Simulation summary

Within HSE06, VGa2 [P6222] is found to have a formation energy per atom of -0.02 eV/atom.